| Crystal | Symmetry | System | Functional | Remark | Result |
|---|---|---|---|---|---|
| PdSeS | P2_12_12_1 | temperature: 300 | r²SCAN+rVV10 | - | largest eigenvalue of κ_lat (r2SCAN, phonon BTE, T = 300 K) 19.58 W/(m K); Tr(κL)/3 of the isotopically pure material at 300 K (BTE, r2SCAN functional) 13.06 W/(m K); proportion of heat-carrying phonon scattering due to four-phonon interactions in an r2SCAN BTE calculation at 300 K 11.7 %; phonon mean free path at 50% cumulative lattice thermal conductivity at 300 K (BTE, r2SCAN) 80.0 nm; lattice thermal conductivity along the a axis at 300 K from the Boltzmann transport equation with r2SCAN 16.16 W/(m K); κL along b at 300 K (r2SCAN, phonon BTE) 19.58 W/(m K) |
| Ca3MgGeN4 | Pnna | - | HSE06, on the structure from r²SCAN | - | ion-clamped dielectric constant from the HSE06 hybrid functional 4.93 |
| Re6OsPt | P-6m2 | - | r2SCAN | - | shear modulus G 207 GPa; tensile modulus 525 GPa |
| SrCd2Sb2 | Pnma | (100) face | r²SCAN+rVV10 | may be polar | γ_surf 0.63 J m-2 |